Calculated properties

diniobium nitride [P-31m], F at an interstitial site (F_i), another low site, F next to 6 Nb and 8 N, 2.18 Å from the nearest ideal Nb site
functional: PBEsol on rescaled r2SCAN geometries
remark: not checked against measurements
relative energy (above r2SCAN's most stable site, which has F next to 4 Nb and 3 N; without zero-point energy): 0.45 eV

ZrSi2 [Cmcm], interstitial C, another low site, C next to 3 Si and 2 Zr, 1.83 Å from the nearest ideal Si site
functional: PBEsol on rescaled r2SCAN geometries
remark: not checked against measurements
relative energy (above r2SCAN's most stable site, which has C next to 3 Si and 2 Zr; without zero-point energy): 0.08 eV